The (110) facet of tetragonal niobium sulfide (Nb<sub>5</sub>S<sub>2</sub>) (space group I4/mmm, no. 139) (film thickness 4.7 Å) was studied in r2SCAN, where its work function equals 3.97 eV.
Within HSE06, a trigonal TlNO<sub>2</sub>(10-10) slab (space group P3<sub>1</sub>21, no. 152) (film thickness 6.4 Å) is found to have an ionization energy of 5.94 eV.
Within r2SCAN, rhombohedral zinc thallium indium selenide (Zn<sub>3</sub>TlInSe<sub>6</sub>) (space group R3, no. 146) is found to have an energy of mixing from Zn3In2Se6 and Zn3Tl2Se6 in the R3 structure of 0.186 meV/atom.
A (100)-oriented film of LaIrAl<sub>3</sub> intermetallic (~9 Å thick) was studied in rMS-RPBEl (remark: doubtful), where its density of states within about 0.2 eV of the Fermi level equals 0.619 states/eV per atom.
A neutral Al vacancy defect (Vac<sub>Al</sub>) in cubic LaScAl<sub>2</sub> intermetallic (space group Fm-3m, no. 225) (simulation box of 64 atoms) was studied in rev-vdW-DF2, where its density of states within about 0.4 eV of the Fermi level equals 0.575 states/eV per atom.
Within HSE06+D3(BJ), Bi incorporated on the Cd sublattice (Bi<sub>Cd</sub>) in triclinic cadmium mercury sulfide (CdHg<sub>5</sub>S<sub>6</sub>) (space group P1, no. 1) (on 1 of 4 sublattice sites) is found to have a computed widest gap near the Fermi level of 1.916 eV and a computed gap between filled and empty levels of 0.000 eV.
Within PBEsol, cubic BaCaRuAlO<sub>6</sub> (space group F-43m, no. 216) (remark: not the ground state) is found to have a Poisson's ratio (Hill average) of 0.258, a longitudinal speed of sound in a polycrystal of 7.309 km/s, a transverse speed of sound in a polycrystal of 4.172 km/s and an elastic Debye temperature of 612.2 K.
A sheet of ScOI was studied in r2SCAN, where its lattice constant a equals 3.870 Å, its lattice constant b equals 7.223 Å and its height between the outermost atoms equals 6.440 Å.
Within PET-OMAD-S (machine-learned potential), hexagonal MoPd<sub>5</sub> intermetallic (space group P-62m, no. 189) (remark: without LO-TO splitting) is found to have a highest zone-center phonon of 232 cm⁻¹.
Within HSE06, the (100) surface of Na2TlNbO4 (space group I-42m) (5.9 Å film) is found to have an electron affinity of 2.91 eV.
As substituting for S (site 4 of 6) in Sn2S3Se (space group P3m1) (1 in 18) was studied in rev-vdW-DF2, where its net spin moment of the cell equals 0.999 μB and its largest spin moment on one atom equals 0.213 μB.
trigonal gold gallium antimonide (Au<sub>4</sub>Ga<sub>3</sub>Sb<sub>3</sub>) (space group P3m1, no. 156) was studied in r2SCAN+SOC, where its density of states within about 0.4 eV of the Fermi level equals 0.342 states/eV per atom.
Within PBEsol, In incorporated on the Si sublattice (In<sub>Si</sub>) in hexagonal Sn<sub>2</sub>GeSi (space group P-6m2, no. 187) (on 1 of 8 sublattice sites) (remark: doubtful) is found to have a substitution energy of 0.36 eV.
monoclinic HfZr<sub>2</sub>S<sub>2</sub>Te<sub>3</sub>Se (space group Cm, no. 8) was studied in LDA, where its density of states within about 0.4 eV of the Fermi level equals 0.251 states/eV per atom.
Within BLYP, monoclinic Sr<sub>2</sub>Pb<sub>4</sub>TeSe<sub>5</sub> (space group C2, no. 5) (remark: doubtful: it includes the strain energy of another functional's geometry) is found to have an energy of mixing from SrPb2Te3 and SrPb2Se3 in the Immm structure of 9.831 meV/atom.
Within r2SCAN, the (010) facet of orthorhombic Co<sub>2</sub>PtNi<sub>3</sub> intermetallic (space group Amm2, no. 38) (film thickness 3.9 Å) (remark: doubtful: the cell's symmetry or starting geometry may have kept it from a lower structure) is found to have a surface energy of 2.29 J/m².